DFT results

compound, symmetry, theory, remark, mixing energy relative to SnSiTe3 and PbSiTe3 in the P-31m structure [meV per atom]
SnPbSi2Te6, P312, BEEF-vdW, doubtful: the cell and its end members may not have kept one structure, -13.67